Task: estimate the r2SCAN+rVV10 result for the reaction O-H* + PH2(tBu) → O-PH(tBu)* + H2 (PH2(tBu) = (tert-butyl)phosphine) on SiOCH, modeled as methylated amorphous SiO$_2$ with 2.8 Si-CH$_3$ and 1.4 OH per nm² (A = 1.45 nm² per cell) (remark: one patch of a glass that a learned potential made; the slab may have a lower form).
Answer: r(P–O) for the bond formed, product structure 1.67 Å